Simulation summary

At the r²SCAN+rVV10 level, layered Cs3Sb2I9 shows a nearest neighbours (Sb–I) of 2.89 Å and a nearest neighbours (Cs–I) of 4.19 Å. According to HSE, monoclinic CsCN5 (P2_1/c, monoclinic) has a theoretical least direct gap of 3.59 eV and a theoretical band gap with spin-orbit coupling of 3.56 eV. According to r²SCAN, Mg2TiO4 (C2) has a mean Bader charge (Mg) of 1.75 e, a mean Bader charge (Ti) of 2.34 e and a mean Bader charge (O) of -1.46 e. According to r²SCAN, rhombohedral intermetallic Ag4Ga3 (R-3, rhombohedral) has a nearest neighbours (Ag–Ga) of 2.64 Å and a nearest neighbours (Ag–Ag) of 2.81 Å. According to r²SCAN shifted to the HSE06 gap, tetragonal CsBi4F13 (cesium bismuth fluoride) (I-4, tetragonal) has an onset of direct absorption at 1 per μm of 6.71 eV, a theoretical onset above band gap of 0.24 eV, an onset of direct absorption at 10 per μm of 6.95 eV, a direct absorption at 589 nm of 0.00 per μm and an efficiency of an ideal solar cell 0.5 μm thick by direct absorption of 0.0 %. According to r²SCAN, trigonal intermetallic Y2NiPt3Al2 (P3m1, trigonal) has a width of hyperbolic range of 0.00 eV and a mean interband ε2 from 800 to 2500 nm of 37. According to r²SCAN, orthorhombic Hf3Ir2Si3 (hafnium iridium silicide) (Cmcm, orthorhombic) has an energy of formation of -1.0 eV per atom. According to r²SCAN+rVV10, monoclinic RbBiMnSe3 (rubidium bismuth manganese selenide) (P2_1/m, monoclinic) has a mean Bader basin volume (Rb) of 28.3 Å³, a mean Bader basin volume (Bi) of 23.9 Å³, a mean Bader basin volume (Mn) of 14.4 Å³ and a mean Bader basin volume (Se) of 37.4 Å³. According to r²SCAN, WNiIr2 (Pmmm) has a nearest neighbours (Ir–Ir) of 2.60 Å, a nearest neighbours (Ni–Ir) of 2.64 Å and a nearest neighbours (W–Ir) of 2.70 Å. At the r²SCAN level, tetragonal intermetallic Sc3MgAl12 (P4/mmm, tetragonal) shows an interband ε2 (3 eV) of 19 and an interband ε2 (5 eV) of 7.6. According to r²SCAN+rVV10, tetragonal AgCuIn2Te4 (silver copper indium telluride) (I-42m, tetragonal) has an electrons per atom (filled shells, Ag 4d) of 9.9, a band centre from the valence band top (filled shells, Ag 4d) of -4.11 eV, an electrons per atom (filled shells, Cu 3d) of 9.8, a band centre from the valence band top (filled shells, Cu 3d) of -2.17 eV, an electrons per atom (filled shells, In 5s) of 1.2 and a band centre from the valence band top (filled shells, In 5s) of -6.37 eV. According to r²SCAN, monoclinic intermetallic CsNa3Hg (P2_1/m, monoclinic) has a states at the Fermi level of 0.50 per eV per atom. According to r²SCAN, LiLa2VO6 (P-1) has a gap slope with pressure of -33.6 meV/GPa, a theoretical gap slope with log volume of 3.42 eV, a theoretical least direct gap slope with log volume of 3.52 eV and a hydrostatic bulk modulus of 102 GPa. At the r²SCAN+rVV10 level, trigonal CsRb2Br3 (cesium rubidium bromide) (P-3m1, trigonal) shows a distance to the next valence band of 0.00 eV. According to r²SCAN+U, monoclinic CaPm3Mn4O12 (calcium promethium manganese oxide) (Pm, monoclinic) has a volume of 11 Å³ per atom. According to r²SCAN, tetragonal YNiPdSi2 (yttrium nickel palladium silicide) (I-4m2, tetragonal) has an electrons per atom (filled shells, Si 3p) of 3.0 and a band centre from the Fermi level (filled shells, Si 3p) of -3.67 eV.